{"compound": "amorphous Ga-Zn-O with Ga:Zn = 2:1", "system": "O atom (bonded to 2 Ga at 1.79 to 1.82 Å), defect-free quenched configuration #4", "method": "r²SCAN with semicore states", "remark": "such values missed their lab check; a learned potential made the glass", "¹⁷O QCC (C_Q) [MHz]": 5.37}
{"compound": "amorphous mixed oxide of indium, gallium and zinc in the atomic proportions 1:4:1", "system": "O atom (bonded to 1 In and 2 Ga at 1.99 to 2.11 Å), defect-free quenched configuration #8", "method": "LAK on r²SCAN geometries", "remark": "such values missed their lab check; a learned potential made the glass", "¹⁷O QCC (C_Q) [MHz]": 3.23}
{"compound": "amorphous In-Ga-O with In:Ga = 3:1", "system": "O atom (bonded to 2 In and 2 Ga; 2.47 Å from the defect) at an O vacancy holding two H (charge 0; as two H on metals; the missing O was bonded to 3 In and 1 Ga; nearest metals Ga at 2.1 Å, In at 2.2 Å, In at 2.2 Å, In at 2.3 Å and In at 3.6 Å)", "method": "HSE06 on r²SCAN geometries", "remark": "such values missed their lab check; a learned potential made the glass", "¹⁷O QCC (C_Q) [MHz]": -3.39}
{"compound": "amorphous In-Ga-Zn oxide (In:Ga:Zn = 5:1:6)", "system": "O atom (bonded to 2 In and 1 Zn; 3.43 Å from the defect) at an O vacancy (charge +2; the missing O was bonded to 4 Zn; nearest metals Zn at 2.5 Å, Zn at 2.6 Å, Zn at 2.6 Å, Zn at 2.9 Å and Zn at 3.0 Å)", "method": "HSE06 on r²SCAN geometries", "remark": "such values missed their lab check; a learned potential made the glass", "¹⁷O QCC (C_Q) [MHz]": 4.78}
{"compound": "amorphous mixed oxide of indium, gallium and zinc in the atomic proportions 2:3:1", "system": "O atom (bonded to 3 In and 1 Zn; 3.32 Å from the defect) at an O vacancy holding one H (charge +1; as H on metal; the missing O was bonded to 3 In; nearest metals In at 2.0 Å, In at 2.1 Å, In at 2.4 Å, Ga at 3.1 Å and Zn at 3.3 Å)", "method": "r2SCAN", "remark": "such values missed their lab check; a learned potential made the glass", "¹⁷O QCC (C_Q) [MHz]": -2.27, "quadrupole asymmetry parameter η": 0.56}
{"compound": "amorphous In-Zn-O with In:Zn = 1:2", "system": "O atom (bonded to 1 In and 3 Zn at 1.90 to 2.11 Å), defect-free quenched configuration #3", "method": "LAK on r²SCAN geometries", "remark": "such values missed their lab check; a learned potential made the glass; the sign means little, as η is near 1", "¹⁷O QCC (C_Q) [MHz]": -2.45}
{"compound": "amorphous In-Ga-O with In:Ga = 1:2", "system": "O atom (bonded to 2 In and 1 Ga; 2.94 Å from the defect) at an O vacancy (charge 0; the missing O was bonded to 1 In and 2 Ga; nearest metals In at 1.6 Å, Ga at 1.7 Å, Ga at 2.4 Å, Ga at 3.2 Å and Ga at 3.7 Å)", "method": "LAK on r²SCAN geometries", "remark": "such values missed their lab check; a learned potential made the glass", "¹⁷O QCC (C_Q) [MHz]": 5.33}
{"compound": "amorphous Ga-Zn-O with Ga:Zn = 1:1", "system": "O atom (bonded to 1 Ga and 2 Zn; 3.21 Å from the defect) at interstitial H (charge -1; as H on metal; nearest metals Ga at 1.6 Å, Zn at 1.7 Å, Zn at 2.7 Å, Ga at 2.7 Å and Ga at 3.2 Å)", "method": "LAK on r²SCAN geometries", "remark": "such values missed their lab check; a learned potential made the glass; usually not the lowest form at this charge; includes a lasting rearrangement of the glass", "¹⁷O QCC (C_Q) [MHz]": 5.13}
{"compound": "non-crystalline Ga2O3", "system": "O atom (bonded to 3 Ga; 3.19 Å from the defect) at an O vacancy (charge +2; the missing O was bonded to 3 Ga; nearest metals Ga at 1.7 Å, Ga at 2.1 Å, Ga at 2.8 Å, Ga at 3.1 Å and Ga at 3.6 Å)", "method": "LAK on r²SCAN geometries", "remark": "such values missed their lab check; a learned potential made the glass; includes a lasting rearrangement of the glass", "¹⁷O QCC (C_Q) [MHz]": 2.61}
{"compound": "amorphous In-Zn-O with In:Zn = 2:1", "system": "O atom (bonded to 4 Zn; 2.95 Å from the defect) at interstitial H (charge -1; as H on metal; nearest metals Zn at 1.6 Å, Zn at 1.8 Å, Zn at 2.9 Å, In at 2.9 Å and In at 3.1 Å)", "method": "HSE06 on r²SCAN geometries", "remark": "such values missed their lab check; a learned potential made the glass; usually not the lowest form at this charge", "¹⁷O QCC (C_Q) [MHz]": 2.29}
{"compound": "amorphous In-Ga-O with In:Ga = 1:1", "system": "O atom (bonded to 1 In and 2 Ga at 1.85 to 2.29 Å), defect-free quenched configuration #5", "method": "LAK on r²SCAN geometries", "remark": "such values missed their lab check; a learned potential made the glass", "¹⁷O QCC (C_Q) [MHz]": 5.34}
{"compound": "amorphous In-Ga-Zn oxide (In:Ga:Zn = 10:1:1)", "system": "O atom (bonded to 3 In; 3.18 Å from the defect) at interstitial H (charge +1; as a hydroxyl; nearest metals Zn at 2.5 Å, In at 2.7 Å, In at 2.8 Å, In at 2.8 Å and In at 3.4 Å)", "method": "HSE06 on r²SCAN geometries", "remark": "such values missed their lab check; a learned potential made the glass", "¹⁷O QCC (C_Q) [MHz]": 4.84}
{"compound": "amorphous Ga-Zn oxide (Ga:Zn = 1:5)", "system": "O atom (bonded to 4 Zn at 1.92 to 2.07 Å), defect-free, quenched sample 6", "method": "LAK on r²SCAN geometries", "remark": "such values missed their lab check; a learned potential made the glass", "¹⁷O QCC (C_Q) [MHz]": 2.65}
{"compound": "amorphous In-Zn oxide (In:Zn = 5:1)", "system": "O atom (bonded to 3 In and 1 Zn; 2.74 Å from the defect) at interstitial H (charge -1; as a hydroxyl; nearest metals Zn at 2.6 Å, In at 2.6 Å, In at 2.7 Å, In at 2.8 Å and In at 2.8 Å)", "method": "LAK on r²SCAN geometries", "remark": "such values missed their lab check; a learned potential made the glass; it may ionize in a larger cell; metals trap two of the electrons, and in HSE06 such forms are almost never as stable as charge +1; includes a lasting rearrangement of the glass", "¹⁷O QCC (C_Q) [MHz]": 2.47}
{"compound": "amorphous mixed oxide of indium, gallium and zinc in the atomic proportions 1:1:4", "system": "O atom (bonded to 1 In, 2 Ga and 1 Zn; 2.53 Å from the defect) at interstitial H (charge -1; as H on metal; nearest metals Zn at 1.8 Å, Ga at 1.8 Å, Zn at 2.2 Å, Zn at 2.5 Å and Zn at 2.7 Å)", "method": "LAK on r²SCAN geometries", "remark": "such values missed their lab check; a learned potential made the glass; usually not the lowest form at this charge", "¹⁷O QCC (C_Q) [MHz]": -2.73}
{"compound": "amorphous mixed oxide of indium, gallium and zinc in the atomic proportions 3:2:1", "system": "O atom (bonded to 2 In and 1 Ga; 3.76 Å from the defect) at interstitial H (charge +1; as a hydroxyl; nearest metals Zn at 2.3 Å, In at 2.4 Å, In at 2.6 Å, In at 2.7 Å and In at 3.5 Å)", "method": "LAK on r²SCAN geometries", "remark": "such values missed their lab check; a learned potential made the glass", "¹⁷O QCC (C_Q) [MHz]": 4.82}